Computed values

compound	space group	case	theory	surface energy [J/m²]
Pd$_8$SbTe$_2$(100) slab	C2/m, monoclinic	7.1 Å slab	DFT (PBEsol)	0.66